With r2SCAN0, we obtain for C15 HfZn2 in #227 a spin moment at the Hf site of 0.70 μ_B.
With r2SCAN+D3, we obtain for CsCl-type HfCo a spin moment at the Hf site of 0.17 μ_B and a spin moment at the Co site of 1.42 μ_B.